DFT results

Calculations on the Li–Ti complex (Li_Al–Ti_Al) in wurtzite AlN [P63mc, no. 186] (net charge -2, electron spin 1/2, roughly Cs local symmetry) with PBEsol on HSE06 geometries yield an integrated spin density summed over all Al sites of 0.10 electrons, an integrated spin density summed over all Li sites of 0.01 electrons, an integrated spin density summed over all N sites of 0.10 electrons and an integrated spin density summed over all Ti sites of 0.79 electrons.

Calculations on a Tc substitutional on Al (Tc_Al) in corundum (Al2O3) (spin-3/2 center with charge +1 and roughly C3 symmetry) with DD-PBE0 on HSE06 geometries yield an integrated spin density summed over all Al sites of 0.04 electrons, an integrated spin density summed over all O sites of 0.54 electrons and an integrated spin density summed over all Tc sites of 2.41 electrons.